Simulation summary

Calculations on LaCaTeSe [R3m] with r2SCAN+rVV10 yield a unscreened plasma energy of free electrons of 3.48 eV, a least unscreened plasma energy over polarisations of 3.03 eV, a lowest plasmon of 1.46 eV, a width of clear window above plasmon of 0.00 eV, a sunlight absorbed by an opaque piece of 66 % and a daylight through a 10 nm film of 80 %.

With DFT-r2SCAN, we obtain for the Ba-Ru-Zn compound BaRuZn₃ [Pm-3m] a reflectance (450 nm) of 23 %, a reflectance (550 nm) of 37 %, a reflectance (633 nm) of 36 % and a reflectance (650 nm) of 34 %.